Computed values

Crystal, Space group, Case, Functional, Remark, Surface energy [J/m2]
monoclinic Bi1 O6 Pb2 Sc1(010), "P2_1/c, No. 14", 8.8 Å film, N12, doubtful: it includes the strain energy of another functional's geometry, 0.8
monoclinic Al3 Au2 Ba1(110), "C2/m, No. 12", 12.5 Å film, r2SCAN, -, 0.9